{"formula": "C2H3AgN4", "sg": "C2/c, #15", "xc": "r2SCAN+rVV10", "elastic tensor component C11 [GPa]": 41.2, "elastic tensor component C12 [GPa]": 36.7, "elastic tensor component C13 [GPa]": 33.5, "elastic tensor component C22 [GPa]": 120, "elastic tensor component C23 [GPa]": 34.4, "elastic tensor component C33 [GPa]": 35.9}
{"formula": "CaSnO3", "sg": "C2/c", "xc": "r2SCAN meta-GGA", "elastic tensor component C11 [GPa]": 271, "elastic tensor component C12 [GPa]": 92.1, "elastic tensor component C13 [GPa]": 145, "elastic tensor component C22 [GPa]": 285, "elastic tensor component C23 [GPa]": 108, "elastic tensor component C33 [GPa]": 263}
{"formula": "LaFe2SnO6", "sg": "P1, #1", "xc": "r2SCAN+U", "elastic tensor component C24 [GPa]": -1.8, "elastic tensor component C25 [GPa]": -7.2, "elastic tensor component C26 [GPa]": 0.1, "elastic tensor component C34 [GPa]": 0.9, "elastic tensor component C35 [GPa]": 0.9, "elastic tensor component C36 [GPa]": -1.4}
{"formula": "Na2SbB3O8", "sg": "P21/c, #14", "xc": "r2SCAN meta-GGA", "elastic tensor component C11 [GPa]": 208, "elastic tensor component C12 [GPa]": 28.7, "elastic tensor component C13 [GPa]": 8.0, "elastic tensor component C22 [GPa]": 118, "elastic tensor component C23 [GPa]": 24.6, "elastic tensor component C33 [GPa]": 72.2}
{"formula": "AgZnSb", "sg": "Aem2, #39", "xc": "r2SCAN meta-GGA", "elastic tensor component C11 [GPa]": 133, "elastic tensor component C12 [GPa]": 55.7, "elastic tensor component C13 [GPa]": 32.5, "elastic tensor component C22 [GPa]": 117, "elastic tensor component C23 [GPa]": 27.5, "elastic tensor component C33 [GPa]": 75.1}
{"formula": "Sc6C2NS3", "sg": "C2/m, #12", "xc": "r2SCAN meta-GGA", "elastic tensor component C44 [GPa]": 106, "elastic tensor component C55 [GPa]": 106, "elastic tensor component C66 [GPa]": 99.2, "elastic tensor component C15 [GPa]": -9.6, "elastic tensor component C25 [GPa]": 9.6, "elastic tensor component C35 [GPa]": 0.1}
{"formula": "NiFeNbO4F2", "sg": "Pm, #6", "xc": "r2SCAN+U", "elastic tensor component C44 [GPa]": 68.2, "elastic tensor component C55 [GPa]": 122, "elastic tensor component C66 [GPa]": 74.5, "elastic tensor component C15 [GPa]": 14.0, "elastic tensor component C25 [GPa]": -4.7, "elastic tensor component C35 [GPa]": 14.2}
{"formula": "AgIn2Te3", "sg": "Imm2, #44", "xc": "r2SCAN+rVV10", "elastic tensor component C11 [GPa]": 98.8, "elastic tensor component C12 [GPa]": 27.4, "elastic tensor component C13 [GPa]": 41.8, "elastic tensor component C22 [GPa]": 47.7, "elastic tensor component C23 [GPa]": 20.3, "elastic tensor component C33 [GPa]": 28.3}
{"formula": "C9H10ClNO", "sg": "P-1, #2", "xc": "r2SCAN+rVV10", "elastic tensor component C44 [GPa]": 5.1, "elastic tensor component C55 [GPa]": 5.8, "elastic tensor component C66 [GPa]": 7.1, "elastic tensor component C14 [GPa]": -0.9, "elastic tensor component C15 [GPa]": 0.1, "elastic tensor component C16 [GPa]": 5.7}
{"formula": "ZrPd2Al3", "sg": "P6/mmm, #191", "xc": "r2SCAN meta-GGA", "elastic tensor component C11 [GPa]": 243, "elastic tensor component C12 [GPa]": 88.7, "elastic tensor component C13 [GPa]": 87.3, "elastic tensor component C33 [GPa]": 308, "elastic tensor component C44 [GPa]": 79.7}
{"formula": "Ti6O", "sg": "Cmmm, #65", "xc": "r2SCAN meta-GGA", "elastic tensor component C11 [GPa]": 230, "elastic tensor component C12 [GPa]": 73.0, "elastic tensor component C13 [GPa]": 51.7, "elastic tensor component C22 [GPa]": 288, "elastic tensor component C23 [GPa]": 73.6, "elastic tensor component C33 [GPa]": 303}
{"formula": "CH5NaO6P2", "sg": "P21/c, #14", "xc": "r2SCAN+rVV10", "elastic tensor component C44 [GPa]": 19.2, "elastic tensor component C55 [GPa]": 27.1, "elastic tensor component C66 [GPa]": 19.1, "elastic tensor component C15 [GPa]": 17.6, "elastic tensor component C25 [GPa]": -0.4, "elastic tensor component C35 [GPa]": 9.7}
{"formula": "WSiO5", "sg": "C2/c, #15", "xc": "r2SCAN meta-GGA", "elastic tensor component C44 [GPa]": 32.8, "elastic tensor component C55 [GPa]": 143, "elastic tensor component C66 [GPa]": 72.8, "elastic tensor component C15 [GPa]": 57.1, "elastic tensor component C25 [GPa]": 3.4, "elastic tensor component C35 [GPa]": -67.5}
{"formula": "Ba2Pt6GaSb", "sg": "C2/m, #12", "xc": "r2SCAN meta-GGA", "elastic tensor component C11 [GPa]": 141, "elastic tensor component C12 [GPa]": 78.2, "elastic tensor component C13 [GPa]": 77.7, "elastic tensor component C22 [GPa]": 147, "elastic tensor component C23 [GPa]": 70.7, "elastic tensor component C33 [GPa]": 155}
{"formula": "Sr2PdZn2P3", "sg": "P63/mmc, #194", "xc": "r2SCAN meta-GGA", "elastic tensor component C11 [GPa]": 147, "elastic tensor component C12 [GPa]": 55.9, "elastic tensor component C13 [GPa]": 36.9, "elastic tensor component C33 [GPa]": 125, "elastic tensor component C44 [GPa]": 36.4}
{"formula": "Ba12Pt5As", "sg": "C2/m, #12", "xc": "r2SCAN+rVV10", "elastic tensor component C11 [GPa]": 33.5, "elastic tensor component C12 [GPa]": 12.8, "elastic tensor component C13 [GPa]": 8.4, "elastic tensor component C22 [GPa]": 33.4, "elastic tensor component C23 [GPa]": 8.6, "elastic tensor component C33 [GPa]": 20.7}